First-principles data

crystal, space group, method, result
Sc₃Pt₂Au, P4/mmm, r²SCAN, mean Bader charge (Sc) 1.68 e; mean Bader charge (Pt) -1.76 e; mean Bader charge (Au) -1.51 e
BaIrAl, Pnma, r²SCAN, states at the Fermi level per eV per atom of its element (Ba 5d) 0.48; states at the Fermi level per eV per atom of its element (Ir 5d) 0.31; states at the Fermi level per eV per atom of its element (Al 3p) 0.34